First-principles data

PET-OMat-S (machine-learned potential) gives the (110) surface of NbVCo2 [P4/mmm, No. 123] (film thickness 7.8 Å) an E_surf of 2.24 J m-2.

optB88-vdW predicts that a neutral Ta-on-Zr antisite in ZrTaS2Te2 [P3m1] (24-atom cell) has an electronic density of states near the Fermi level (within about 0.4 eV) of 0.536 states/eV per atom.

r2SCAN+rVV10 predicts that Zn at the Ag position in Co3Ag [P-6m2, No. 187] (1 of 9 replaced) (remark: doubtful: it includes the strain energy of another functional's geometry) has an energy of substitution of -1.08 eV.

PBEsol gives AuInSSe [Cm] a volume per atom of 25.9 A^3/atom.

AM05 predicts that Te at the Al position in calcium titanate-type MgAl2O4 (1 of 12 replaced) (remark: doubtful: it includes the strain energy of another functional's geometry) has an energy of substitution of 9.33 eV.

HSE06 gives the (11-20) surface of RuRhCoAl [P3m1, No. 156] (film thickness 8.2 Å) a total magnetic moment per atom of 0.98 μ_B/atom.

r2SCAN predicts that Pt at the Cd position in sphalerite-type CdSe (1 of 16 replaced) has an a-axis length of 6.105 angstrom, an average nearest-neighbor distance at the 4-coordinate dopant site of 2.486 angstrom and a volume change per atom of -1.373 %.

r2SCAN+D3(BJ) predicts that WVS4 [Pmma, No. 51] has an electronic density of states near the Fermi level (within about 0.4 eV) of 0.444 states/eV per atom.

PBEsol predicts that the (110) surface of Sc2HfIn3 [P4/mmm] (6.7 Å film) has an E_surf of 1.24 J m-2.

HSE06 gives Te at the Si position in β-cristobalite SiO2 [I-42d, No. 122] (1 of 8 replaced) a calculated largest spacing between adjacent energy levels near the Fermi level of 5.457 eV and a calculated energy separation between the highest filled and lowest empty states of 5.457 eV. In the lab, undoped SiO2 (amorphous, fused silica) shows a band gap of 9.0 eV (298 K).

rev-vdW-DF2 predicts that Ta6Te3S [Amm2, No. 38] has a formation energy per atom of -0.34 eV/atom.

r2SCAN+D3(BJ)-ATM predicts that an isolated sheet of W3Mo2S5Se5 [Cm, No. 8] (2-layer-thick film) has an electron effective mass of 0.42 m₀.

PBEsol gives Sc2TaV5Ru8 [I4/mmm, No. 139] a volume per atom of 14.0 A^3/atom.

HSE06 gives a neutral Ba vacancy (4-fold site) in Ba5TaN4F2 [Amm2] (36-atom cell, from the pure elements) (remark: doubtful: it includes the strain energy of another functional's geometry) a formation energy E_f of 0.52 eV.

BLYP gives the (100) surface of Ni3Fe [P4/nmm, No. 129] (film thickness 7.3 Å) an electron work function of 3.77 eV.

PBEsol gives Mn at the Si position (next to 3 Ge and 1 Si) in SiGe [Cm, No. 8] (1 of 18 replaced) an energy of substitution of 2.10 eV.

PBEsol predicts that Pt at the Ni position in HfNiSi2 [P4/nmm, No. 129] (1 of 8 replaced) has an electronic density of states near the Fermi level (within about 0.4 eV) of 0.579 states/eV per atom.

HSE06 predicts that Te at the Br position in a sheet of CaOBr (1 of 8 replaced) (remark: doubtful) has an ionization energy of 6.64 eV.

rMGGAC gives the (110) surface of BeO [F-43m, No. 216] (film thickness 13.4 Å) a conduction band minimum below the vacuum level of 0.80 eV. Measurements on BeO (P63mc) find an electron affinity of 1.5 eV.

HSE06 predicts that the (10-10) surface of Sc2Fe3Cu [P63/mmc, No. 194] (film thickness 8.3 Å) has an electron work function of 3.21 eV.

PBEsol predicts that a thin (001)-oriented layer of La2Rh2Zn (thickness ≈ 12 Å, indices referred to the ordered cell) has an electronic density of states near the Fermi level (within about 0.2 eV) of 0.649 states/eV per atom.

rMS-RPBEl predicts that TiPd2Sb [P4/mmm, No. 123] has an electronic density of states near the Fermi level (within about 0.4 eV) of 0.654 states/eV per atom.

r2SCAN predicts that Ga at the Sb position in cubic Ti3Sb (25% Ga-doped) has an electronic density of states near the Fermi level (within about 0.4 eV) of 1.378 states/eV per atom.

mBEEF gives Ca2SiTe3Se [Amm2, No. 38] a formation energy per atom of -0.94 eV/atom.

r2SCAN predicts that Cu at the Ni position in Rh7Ni [Fm-3m, No. 225] (1 of 4 replaced) (remark: doubtful) has an energy of substitution of 0.19 eV.

PBEsol+DMFT gives W6Mo3Cr3C2N10 [Cm, No. 8] a largest persistent d-electron local moment in the paramagnet of 0.373 μB, a maximum short-time (τ = 0) d-shell moment of 1.935 μB and an effective mass enhancement of 1.217.

HSE06 gives MgScCu2Ga2 [P-3m1, No. 164] an electronic density of states near the Fermi level (within about 0.4 eV) of 0.344 states/eV per atom.

HSE06 predicts that Ru at the vanadium position in VO2(R) (25% Ru-doped) (remark: doubtful) has a net spin magnetic moment per cell of 1 μB and a maximum local spin moment of 1.499 μB.

r2SCAN predicts that Ti3Rh2NiGaAl2 [Amm2, No. 38] has an a-axis length of 3.026 angstrom, a unit cell dimension b of 12.20 angstrom and a unit-cell edge length c of 7.101 angstrom.

MS1 predicts that Ni3In [P63/mmc, No. 194] has an electronic density of states near the Fermi level (within about 0.4 eV) of 0.633 states/eV per atom, a spin polarisation near the Fermi level of -36.38 % and a maximum local spin moment of 0.473 μB.

HSE06 gives Ti2B3 [Cmcm] an electronic density of states near the Fermi level (within about 0.4 eV) of 0.221 states/eV per atom.

HSE06 gives a neutral Ba vacancy defect in AlB2-type BaGa2 (24-atom simulation cell, Ba-rich chemical potentials) (remark: doubtful: it includes the strain energy of another functional's geometry) a formation energy E_f of 3.21 eV.